Relaxed structures from a DFT study of interstitial Li at the perfect screw dislocation in InP (F-43m)

They can include metastable forms and reference structures, such as a clean host or a free molecule. Learned potentials proposed many of the starting structures, and made any amorphous part.

The defect in the dipole's cell (In288LiP288, charge +3), relaxed in r2SCAN:
577
Lattice="22.1075 -20.4519 2.0873 21.4886 20.4519 -2.0897 0 0 16.707" pbc="T T T"
In 31.324 10.659 -1.035
P 14.404 9.717 -0.796
P 28.899 9.862 -0.808
In 14.394 7.158 -0.703
P 26.49 6.443 -0.603
P 21.649 9.813 -0.571
In 16.81 10.587 -0.637
In 24.054 10.691 -0.615
P 16.811 13.146 -0.604
In 26.462 14.121 -0.648
P 19.251 6.38 -0.543
In 21.651 7.259 -0.522
P 24.052 13.246 -0.544
In 19.216 14.024 -0.511
In 19.274 3.829 -0.379
P 19.195 16.579 -0.348
In 21.596 17.468 -0.329
In 17.101 0.409 -0.043
In 42.397 0.426 0.014
In 24.131 0.468 -0.02
P 21.502 20.012 -0.03
In 6.027 0.501 0.102
In 31.316 0.632 0.33
P 26.738 -3.812 0.43
In 14.7 -3.069 0.411
P 5.92 3.039 0.413
In 37.439 3.772 0.435
In 29.136 -2.96 0.569
P 35.02 2.85 0.612
P 12.35 -4.04 0.734
In 8.33 3.844 0.678
In 12.288 -6.555 0.812
P 8.331 6.413 0.785
P 31.637 -7.226 0.874
In 32.559 7.257 0.9
P 10.754 9.771 1.023
P 32.555 9.808 1.017
In 10.749 7.201 1.134
P 9.841 -7.24 1.174
In 34.051 -6.428 1.245
P 30.123 6.506 1.231
In 30.124 3.981 1.29
In 13.18 10.564 1.256
In 27.687 10.728 1.309
P 34.036 -3.831 1.356
P 13.233 2.891 1.379
P 15.619 6.339 1.421
P 27.697 13.282 1.404
P 11.155 -0.609 1.518
In 18.025 7.205 1.53
In 25.269 7.302 1.488
P 18.023 9.763 1.468
P 25.28 9.853 1.459
In 20.429 10.638 1.52
In 15.596 13.988 1.472
P 4.946 -3.775 1.637
In 36.473 -3.049 1.636
In 7.345 -2.869 1.558
P 27.752 3.024 1.63
In 15.627 3.78 1.584
P 22.871 6.417 1.573
P 20.421 13.194 1.576
In 22.828 14.071 1.565
P 20.491 2.971 1.741
In 22.879 3.867 1.733
P 22.794 16.623 1.743
P 36.318 -0.499 1.974
In 13.463 0.384 2.004
In 27.723 0.482 2.045
P 18.196 -0.464 2.119
P 25.364 -0.416 2.082
In 20.577 0.43 2.077
In 38.753 0.396 2.079
In 2.393 0.461 2.078
P 7.24 -0.351 2.168
P 20.818 -17.481 2.392
In 23.221 -16.594 2.405
P 23.096 -3.836 2.399
In 18.278 -3.011 2.39
P 15.883 -3.888 2.526
In 25.487 -2.957 2.468
P 38.671 2.931 2.481
In 4.725 3.877 2.519
P 23.186 -14.04 2.559
In 18.344 -13.249 2.596
In 25.594 -13.178 2.643
In 20.739 -9.821 2.612
P 20.726 -7.263 2.559
In 23.129 -6.393 2.574
P 15.927 -14.124 2.697
P 18.33 -10.692 2.661
P 25.589 -10.615 2.674
P 28.002 -7.187 2.732
In 15.895 -6.44 2.663
P 30.464 -3.767 2.727
In 11.04 -3.011 2.693
In 27.996 -9.754 2.82
P 9.556 3.126 2.839
In 33.81 3.815 2.802
In 13.493 -9.841 2.875
P 13.491 -7.292 2.916
In 30.419 -6.357 2.918
P 33.795 6.369 2.929
In 9.488 0.59 3.087
In 31.333 10.694 3.141
In 31.295 0.646 3.227
P 35.299 -7.327 3.312
In 8.63 -6.318 3.308
P 11.987 6.345 3.272
In 28.889 7.341 3.345
P 31.365 3.173 3.367
In 11.99 3.772 3.393
P 14.388 9.757 3.39
P 28.907 9.884 3.372
P 8.667 -3.749 3.51
In 32.853 -3.071 3.505
In 14.396 7.191 3.479
In 16.803 10.602 3.542
In 26.462 14.108 3.527
P 19.244 6.363 3.636
P 26.497 6.453 3.565
P 21.649 9.802 3.606
In 24.054 10.681 3.561
P 16.797 13.164 3.576
P 24.054 13.234 3.631
P 37.696 -3.904 3.703
P 16.853 2.923 3.721
In 26.5 3.905 3.692
In 21.645 7.248 3.654
In 19.206 14.034 3.669
In 40.098 -3.018 3.838
In 3.709 -2.944 3.773
P 24.115 3.013 3.83
In 19.254 3.808 3.8
P 19.172 16.591 3.838
In 21.577 17.477 3.857
P 40.013 -0.468 4.115
P 29.07 -0.342 4.132
In 16.894 0.388 4.145
In 24.177 0.473 4.143
P 3.537 -0.411 4.159
P 21.814 -0.439 4.169
In 35.343 0.406 4.186
In 42.41 0.426 4.161
In 5.911 0.459 4.244
P 21.466 20.022 4.165
P 14.46 -0.482 4.252
P 24.43 -17.446 4.475
In 19.597 -16.637 4.502
P 19.498 -3.868 4.486
In 21.89 -2.986 4.468
In 19.521 -6.421 4.645
P 26.744 -3.786 4.592
In 14.634 -3.025 4.587
P 33.041 -0.639 4.595
P 5.946 3.021 4.592
In 37.477 3.806 4.619
P 19.561 -14.083 4.668
P 26.804 -14.019 4.738
In 21.971 -13.206 4.653
P 21.958 -10.647 4.702
In 24.367 -9.781 4.748
P 17.119 -7.292 4.734
P 24.359 -7.218 4.68
In 29.135 -2.892 4.677
In 14.731 -13.257 4.82
In 17.129 -9.844 4.763
In 26.765 -6.355 4.783
P 35.071 2.905 4.789
In 29.213 -13.178 4.927
P 14.721 -10.711 4.918
P 29.21 -10.618 4.924
P 12.195 -3.767 4.884
In 8.329 3.962 4.901
P 31.639 -7.258 5.042
In 12.234 -6.356 4.981
P 8.319 6.497 4.975
In 32.561 7.257 5.058
In 31.631 -9.826 5.156
P 10.756 9.786 5.2
P 32.554 9.808 5.184
In 10.757 7.219 5.308
P 9.836 -7.199 5.357
In 34.087 -6.587 5.404
In 30.075 3.991 5.448
P 30.122 6.515 5.411
P 34.152 -4.057 5.481
In 13.176 10.585 5.469
In 27.681 10.716 5.491
P 13.214 2.83 5.591
P 15.611 6.315 5.593
P 18.022 9.758 5.637
P 25.276 9.843 5.637
P 27.681 13.265 5.589
In 7.37 -2.916 5.71
P 22.872 6.413 5.748
In 18.017 7.197 5.705
In 25.27 7.292 5.661
In 20.429 10.636 5.693
P 20.428 13.194 5.745
In 15.589 13.987 5.666
In 22.836 14.075 5.737
P 4.956 -3.793 5.808
In 36.511 -3.088 5.81
P 27.717 3.066 5.806
In 15.612 3.75 5.77
P 20.495 2.97 5.911
In 22.883 3.864 5.897
P 22.811 16.629 5.909
In 9.463 0.553 6.039
In 27.738 0.53 6.135
P 18.206 -0.473 6.213
P 36.58 -0.536 6.171
In 20.585 0.427 6.21
P 7.123 -0.412 6.296
P 25.395 -0.406 6.263
In 38.924 0.409 6.269
In 2.376 0.459 6.293
In 13.355 0.348 6.437
In 18.266 -3.016 6.545
P 20.813 -17.483 6.564
In 23.216 -16.601 6.576
P 23.114 -3.825 6.585
In 25.511 -2.952 6.64
P 23.186 -14.046 6.734
P 20.734 -7.253 6.744
P 15.874 -3.9 6.656
P 38.701 2.934 6.658
In 4.719 3.876 6.67
In 18.356 -13.231 6.775
In 25.594 -13.179 6.821
P 18.338 -10.678 6.846
P 25.582 -10.619 6.848
In 20.747 -9.81 6.792
In 15.894 -6.451 6.82
In 23.138 -6.385 6.753
P 30.404 -3.819 6.847
P 33.004 -0.643 6.826
P 15.942 -14.098 6.885
P 27.984 -7.212 6.898
In 33.831 3.83 6.939
In 13.49 -9.841 7.008
In 27.994 -9.779 6.99
P 13.481 -7.291 7.01
P 9.545 2.988 6.968
In 30.398 -6.394 7.073
In 11.045 -3.121 7.126
P 33.78 6.375 7.101
In 31.324 10.662 7.32
In 32.819 -3.167 7.425
P 11.972 6.34 7.445
In 8.608 -6.34 7.502
In 31.013 0.698 7.539
P 31.355 3.152 7.503
In 11.941 3.772 7.545
In 28.886 7.326 7.532
P 35.281 -7.303 7.558
P 11.153 -0.608 7.611
P 14.404 9.719 7.558
P 28.899 9.866 7.555
P 8.617 -3.786 7.725
In 14.394 7.16 7.651
In 16.81 10.589 7.717
In 24.058 10.688 7.737
P 16.81 13.149 7.749
In 26.465 14.119 7.709
P 19.253 6.38 7.811
P 26.49 6.454 7.751
In 21.654 7.258 7.829
P 21.652 9.811 7.783
P 24.055 13.243 7.81
In 19.216 14.024 7.842
P 37.67 -3.905 7.923
In 3.726 -2.93 7.941
P 16.886 2.936 7.901
In 26.47 3.911 7.882
In 40.074 -3.022 8.034
P 24.096 3.008 8.01
In 19.275 3.83 7.972
P 19.192 16.579 8.005
In 21.593 17.466 8.025
In 35.209 0.387 8.124
P 3.625 -0.393 8.335
P 21.785 -0.43 8.344
P 28.949 -0.418 8.342
In 17.101 0.41 8.311
In 24.168 0.469 8.319
P 21.498 20.011 8.327
P 14.773 -0.529 8.4
P 39.991 -0.478 8.376
In 42.383 0.423 8.378
In 6.027 0.501 8.457
In 21.868 -2.978 8.634
P 24.421 -17.444 8.654
In 19.615 -16.622 8.683
P 19.475 -3.86 8.656
P 19.57 -14.074 8.844
In 21.979 -13.203 8.829
In 19.507 -6.415 8.82
P 26.754 -3.799 8.775
In 14.7 -3.068 8.765
P 5.92 3.039 8.767
In 37.448 3.771 8.778
P 26.807 -14.018 8.915
P 21.962 -10.647 8.879
In 17.115 -9.838 8.942
In 24.37 -9.784 8.927
P 17.101 -7.281 8.913
P 24.361 -7.222 8.858
In 29.17 -2.974 8.862
P 35.018 2.854 8.931
In 14.719 -13.233 8.996
In 26.768 -6.369 8.958
In 8.33 3.846 9.032
In 29.21 -13.155 9.137
P 14.694 -10.678 9.093
P 29.215 -10.595 9.111
P 12.35 -4.039 9.089
P 8.332 6.415 9.139
P 31.637 -7.229 9.212
In 12.289 -6.554 9.166
In 32.564 7.241 9.248
In 31.644 -9.808 9.337
P 10.753 9.775 9.376
P 32.553 9.793 9.368
P 9.841 -7.239 9.531
In 10.749 7.203 9.488
In 34.031 -6.382 9.582
In 30.052 3.944 9.634
P 30.13 6.473 9.587
In 13.177 10.579 9.601
P 33.982 -3.762 9.675
P 13.233 2.892 9.733
In 27.689 10.722 9.672
P 15.62 6.338 9.774
In 25.267 7.303 9.844
P 18.024 9.763 9.819
P 25.28 9.853 9.816
P 27.699 13.277 9.763
In 15.591 13.998 9.82
In 7.347 -2.869 9.913
P 11.155 -0.609 9.873
In 15.627 3.78 9.937
P 22.871 6.416 9.927
In 18.025 7.205 9.883
In 20.43 10.636 9.872
P 20.423 13.192 9.927
In 22.829 14.069 9.917
P 4.948 -3.777 9.992
In 36.434 -3.03 9.987
P 27.698 3.054 9.992
P 20.491 2.97 10.093
In 22.877 3.867 10.083
P 22.797 16.621 10.094
P 36.23 -0.479 10.334
P 25.389 -0.411 10.444
In 13.463 0.385 10.357
In 20.583 0.428 10.422
In 38.697 0.392 10.441
In 2.39 0.46 10.432
In 27.731 0.537 10.376
P 18.201 -0.464 10.469
P 7.243 -0.351 10.522
P 20.813 -17.482 10.749
P 23.09 -3.836 10.748
In 18.279 -3.012 10.741
In 23.218 -16.597 10.76
In 25.477 -2.959 10.795
P 38.651 2.929 10.841
P 23.184 -14.043 10.913
In 18.342 -13.25 10.948
P 20.724 -7.263 10.912
In 23.127 -6.395 10.923
P 15.883 -3.89 10.879
In 4.724 3.877 10.873
P 15.924 -14.126 11.046
In 25.593 -13.181 10.996
P 18.328 -10.693 11.014
P 25.587 -10.618 11.027
In 20.738 -9.822 10.965
In 15.894 -6.443 11.015
In 11.04 -3.012 11.048
P 27.996 -7.19 11.083
P 30.455 -3.787 11.064
In 33.858 3.789 11.144
In 13.491 -9.847 11.228
In 27.995 -9.76 11.171
P 9.556 3.127 11.192
P 13.49 -7.298 11.269
In 30.422 -6.388 11.261
P 33.787 6.343 11.281
In 9.489 0.591 11.441
In 31.334 10.681 11.495
P 35.29 -7.307 11.645
P 11.987 6.346 11.626
In 8.63 -6.32 11.664
P 31.371 3.156 11.687
In 11.991 3.773 11.747
In 28.898 7.308 11.709
P 14.387 9.761 11.734
P 28.912 9.857 11.73
In 14.396 7.194 11.828
P 8.667 -3.751 11.865
In 32.822 -3.096 11.881
P 26.493 6.46 11.927
In 16.802 10.604 11.891
In 24.051 10.68 11.916
P 16.796 13.166 11.92
In 26.46 14.109 11.881
P 37.682 -3.891 12.043
P 19.243 6.361 11.989
In 21.643 7.247 12.009
P 21.647 9.801 11.96
P 24.052 13.234 11.985
In 19.207 14.035 12.018
In 3.71 -2.944 12.125
P 16.854 2.921 12.074
In 26.471 3.921 12.082
In 40.09 -3.015 12.185
P 24.1 3.009 12.187
In 19.255 3.806 12.153
P 19.175 16.591 12.181
In 21.58 17.476 12.205
In 31.09 0.825 12.423
P 39.992 -0.465 12.463
P 3.54 -0.412 12.51
P 21.809 -0.442 12.518
In 16.894 0.386 12.494
In 42.395 0.425 12.511
In 24.171 0.469 12.498
P 21.47 20.022 12.507
P 14.46 -0.484 12.603
P 28.936 -0.436 12.568
In 35.289 0.422 12.587
In 5.913 0.458 12.596
P 24.429 -17.447 12.83
P 19.494 -3.872 12.838
In 21.885 -2.988 12.822
In 19.583 -16.644 12.857
In 14.634 -3.028 12.94
P 5.947 3.02 12.945
P 19.552 -14.09 13.022
In 21.964 -13.215 13.007
P 24.338 -7.236 13.035
In 19.516 -6.426 12.999
P 26.662 -3.827 12.95
In 29.056 -3.066 12.999
In 37.457 3.798 12.983
P 26.804 -14.019 13.091
P 21.948 -10.657 13.056
In 17.123 -9.852 13.117
In 24.358 -9.798 13.102
P 17.115 -7.299 13.088
In 26.743 -6.397 13.139
In 14.726 -13.27 13.172
P 12.195 -3.772 13.237
P 32.979 -0.654 13.193
P 35.04 2.91 13.183
In 29.213 -13.178 13.281
P 14.714 -10.723 13.27
P 29.21 -10.617 13.277
In 12.233 -6.362 13.335
In 8.329 3.962 13.254
P 8.319 6.497 13.329
P 31.643 -7.255 13.397
In 32.567 7.233 13.425
In 31.632 -9.83 13.513
P 32.551 9.787 13.538
P 10.756 9.787 13.557
P 9.835 -7.21 13.711
In 10.757 7.218 13.663
In 34.096 -6.592 13.752
P 34.16 -4.056 13.834
P 30.134 6.458 13.775
In 13.179 10.578 13.818
In 27.679 10.713 13.839
P 13.215 2.829 13.943
In 30.078 3.931 13.907
P 15.61 6.316 13.943
P 27.68 13.263 13.94
In 25.265 7.295 14.025
P 18.019 9.759 13.988
P 25.273 9.845 13.993
In 20.426 10.637 14.046
In 15.596 13.982 14.015
In 7.369 -2.916 14.063
In 15.612 3.75 14.122
P 22.869 6.412 14.103
In 18.016 7.197 14.057
P 20.425 13.195 14.096
In 22.833 14.076 14.089
P 4.956 -3.793 14.162
In 36.524 -3.077 14.164
P 27.698 3.047 14.169
P 20.492 2.968 14.267
In 22.88 3.863 14.263
P 22.809 16.631 14.26
In 9.464 0.553 14.392
P 36.56 -0.53 14.538
P 18.2 -0.477 14.564
P 7.124 -0.412 14.649
P 25.345 -0.417 14.632
In 20.577 0.424 14.56
In 38.911 0.411 14.619
In 2.379 0.46 14.64
In 27.677 0.532 14.6
In 13.356 0.347 14.789
P 20.805 -17.485 14.918
In 23.211 -16.603 14.929
P 23.096 -3.836 14.944
In 18.264 -3.02 14.9
Li 30.519 -1.265 14.868
P 15.872 -3.905 15.01
In 25.484 -2.954 15.023
P 38.692 2.934 15.018
In 4.719 3.875 15.022
P 23.184 -14.048 15.087
In 18.347 -13.239 15.129
In 20.739 -9.818 15.147
P 20.725 -7.26 15.098
In 23.128 -6.394 15.112
P 15.931 -14.105 15.243
In 25.593 -13.181 15.175
P 18.33 -10.685 15.2
P 25.581 -10.621 15.203
In 15.89 -6.457 15.174
P 30.409 -3.811 15.233
In 27.995 -9.782 15.346
P 27.983 -7.211 15.257
P 9.545 2.987 15.321
In 13.486 -9.852 15.364
P 13.478 -7.3 15.364
In 30.405 -6.42 15.437
P 32.979 -0.672 15.435
In 33.756 3.809 15.367
In 11.044 -3.123 15.479
P 33.776 6.362 15.472
In 32.899 -3.224 15.846
P 11.972 6.338 15.798
P 35.288 -7.31 15.906
In 8.608 -6.343 15.854
P 31.354 2.981 15.909
In 11.941 3.771 15.898
In 28.883 7.322 15.881
P 11.154 -0.609 15.963
P 8.616 -3.788 16.078
P 37.687 -3.911 16.267
In 3.724 -2.928 16.293
P 16.885 2.936 16.255
In 26.486 3.899 16.277
In 40.089 -3.023 16.382
P 24.1 3.008 16.369
In 35.232 0.377 16.538
P 40.011 -0.478 16.71
P 3.624 -0.392 16.686
P 21.757 -0.435 16.701
P 28.962 -0.405 16.675
P 14.773 -0.53 16.753
P 24.421 -17.444 17.005
In 19.608 -16.624 17.038
P 19.469 -3.864 17.013
In 21.862 -2.982 16.998
P 19.566 -14.076 17.198
In 21.976 -13.207 17.182
P 21.959 -10.651 17.233
P 24.356 -7.228 17.214
In 19.503 -6.419 17.176
P 26.807 -14.018 17.269
In 17.11 -9.842 17.297
In 24.367 -9.789 17.282
P 17.097 -7.285 17.268
In 26.761 -6.376 17.322
In 14.711 -13.242 17.358
P 14.691 -10.685 17.449
In 29.21 -13.156 17.491
P 29.214 -10.597 17.468
In 31.641 -9.808 17.694
